First-principles data

amorphous InGaZnO4 of low density (4.75 g/cm³), O atom (bonded to 2 In and 1 Ga; 3.77 Å from the defect) at an O vacancy holding one H (charge -1; as H on metal; the missing O was bonded to 2 In and 1 Zn; nearest metals Zn at 1.8 Å, In at 2.3 Å, In at 2.3 Å, Ga at 3.2 Å and Ga at 3.7 Å) by r²SCAN (remark: not checked against measurements; a learned potential made the glass; metals trap two of the electrons, and in HSE06 such forms are almost never as stable as charge +1; without the cell's charged background, about 0.2 eV higher per unit of positive charge; with the core hole its sign may differ) -> initial-state O 1s core-level binding energy shift relative to the O average in the defect-free film -0.09 eV, O 1s binding energy shift in the initial-state approximation, relative to the same atom without the defect -0.12 eV